Simulation summary

Task: estimate the HSE06 on r2SCAN+rVV10 geometries result for (Al_Hf, V_O) defect pair at the 180° domain wall parallel to (100) in the polar orthorhombic Pca2₁ phase of HfO₂ (with the tetragonal pattern reversed and the polar layers in register, charge +1, defect at (0, 0, 0) and (-0.25, -0.25, 0.25) of the non-polar parent's cell, 3-fold O site, one defect per 51 Å² of wall, wall moving with oxygen crossing the cation plane) (remark: not checked against measurements; the wall slides freely from some places; a well on the path isn't counted; uncorrected for its images' field, which can attract the wall).
Answer: ΔE_barrier for the DW to pass the defect, overall, easier direction 0.879 eV and overall DW propagation barrier across the defect site (harder direction) 1.079 eV

Task: estimate the HSE06 on r2SCAN+rVV10 geometries result for Sc substituting for Al paired with an N vacancy at the 180° domain wall on (101̄0) in wurtzite AlN (zigzag-type IDB*, q = +1, defect coordinates (0.333, 0.667, 0) and (-0.333, 0.333, 0) referred to the non-polar parent structure, defect coverage of one per 185 Å² of wall, planar wall displacement) (remark: not checked against measurements; the path didn't fully converge; uncorrected for its images' field, which can attract the wall).
Answer: ΔE_barrier for the DW to pass the defect, overall, easier direction 6.294 eV and overall DW propagation barrier across the defect site (harder direction) 6.297 eV

Task: estimate the r2SCAN+rVV10 result for an O vacancy at the 180° domain boundary on the (100) plane in polar Pca2₁ ZrO₂ (with the tetragonal pattern reversed and the polar layers in register, charge +2, defect at (0.25, 0.25, 0.25) of the non-polar parent's cell, 4-fold O site, one defect per 51 Å² of wall, wall moving with oxygen crossing the cation plane) (remark: not checked against measurements; the wall slides freely from some places; uncorrected for its images' field, which can attract the wall).
Answer: ΔE_barrier for the DW to pass the defect, overall, easier direction 0.390 eV and overall DW propagation barrier across the defect site (harder direction) 0.392 eV

Q: What does r2SCAN+rVV10 give for an O vacancy at the 180° domain boundary on the (010) plane in polar Pca2₁ Hf₀.₅Zr₀.₅O₂ (tetragonal mode preserved across the wall, polar layers in registry, layered cation order along c, q = +2, defect at (0.25, 0.75, 0.25) in the nonpolar parent cell, 3-fold coordinated O site, one defect per 53 Å² of wall, wall motion with O remaining in its cation tetrahedron) (remark: not checked against measurements; the wall slides freely from some places; uncorrected for its images' field, which can attract the wall)?
A: The ΔE_barrier for the DW to pass the defect, overall, easier direction is 0.725 eV and the overall DW propagation barrier across the defect site (harder direction) is 0.734 eV.

Task: estimate the HSE06 on r2SCAN+rVV10 geometries result for Sc in place of Ga paired with O in place of N at the 180° domain wall on (21-30) in wurtzite GaN (an IDB* with a kink every 2½ cells, whose step moves those kinks, charge +1, defect at (0.333, 0.667, 0) and (-0.333, 0.333, 0) of the non-polar parent's cell, one defect per 87 Å² of wall) (remark: not checked against measurements; uncorrected for its images' field, which can attract the wall).
Answer: ΔE_barrier for the DW to pass the defect, overall, easier direction 1.422 eV and overall DW propagation barrier across the defect site (harder direction) 1.450 eV

Q: What does HSE06 on r2SCAN+rVV10 geometries give for yttrium substituted for hafnium at the head-to-tail 90° domain wall on the (011) plane of HfO₂ (space group Pca2_1) (twinned by (a,c,b) so that b and c swap, net defect charge -1, site (0.5, 0.5, 0) of the nonpolar prototype cell, 74 Å² of domain wall for each defect, wall propagation with oxygens staying within their cation tetrahedra) (remark: not checked against measurements; the periodic cell distorts the wall's potential step; the wall slides freely from some places; uncorrected for its images' field, which can attract the wall)?
A: The ΔE_barrier for the DW to pass the defect, overall, easier direction is 0.145 eV and the overall DW propagation barrier across the defect site (harder direction) is 0.170 eV.

Task: estimate the LDA on r2SCAN+rVV10 geometries result for a co-substituted Mg/Hf pair on two Ga sites at the 180° ferroelectric domain wall parallel to (101̄0) in wurtzite GaN (zigzag-type IDB*, q = 0, defect coordinates (0.333, 0.667, 0) and (-0.333, 0.333, -0.5) referred to the non-polar parent structure, defect coverage of one per 99 Å² of wall, planar wall displacement) (remark: not checked against measurements).
Answer: ΔE_barrier for the DW to pass the defect, overall, easier direction 3.562 eV, overall DW propagation barrier across the defect site (harder direction) 3.600 eV and barrier to domain-wall motion in the defect-free reference, same wall area 3.459 eV

Q: What does r2SCAN on r2SCAN+rVV10 geometries give for F in place of O at the head-to-tail 90° domain wall on (101) in tetragonal PbTiO3 (charge +1, defect at (0.5, 0, 0.5) of the non-polar parent's cell, one defect per 89 Å² of wall) (remark: not checked against measurements; the periodic cell distorts the wall's potential step; uncorrected for its images' field, which can attract the wall; a lower bound)?
A: The ΔE_barrier for the DW to pass the defect, overall, easier direction is 0.124 eV and the overall DW propagation barrier across the defect site (harder direction) is 0.202 eV.